LDA predicts that HfNCl [Pmmn] has a computed Eg of 2.1 eV. In experiments on HfNCl (β, R-3m), the band gap is 3.5 eV (indirect, approximate).